Calculated properties

crystal	symmetry	method	energy of formation [eV/atom]
monoclinic MnO$_6$Pb$_2$Pu	C2/m, no. 12	r²SCAN+U	-2.1
tetragonal LaY$_4$	I4/m, no. 87	r²SCAN	0.1
tetragonal GeLi$_3$NaO$_4$	I4$_1$/a, no. 88	r²SCAN	-2.1
trigonal La$_2$Sb$_3$Y	P$\bar{3}$m1, no. 164	r²SCAN+rVV10	-1.5
triclinic LiMo$_2$O$_{12}$P$_3$	P$\bar{1}$, no. 2	r²SCAN+U	-2.4
Ce2EuS2F4	I4/mmm	r²SCAN	-3.6
monoclinic Cs$_2$F$_7$Np$_2$O$_4$P	P2$_1$/c, no. 14	r²SCAN+U	-3.5
monoclinic Ba$_6$I$_3$SbSe$_2$	C2/m, no. 12	r²SCAN+rVV10	-1.9
Ba7SrAu3	Cm	r²SCAN+rVV10	-0.4
tetragonal BiEuO$_8$V$_2$	I$\bar{4}$m2, no. 119	r²SCAN	-2.5
orthorhombic MoNb$_6$Ta	Cmmm, no. 65	r²SCAN	0.0
monoclinic Cl$_8$HgMn$_2$Sn	P2/m, no. 10	r²SCAN+U+rVV10	-1.2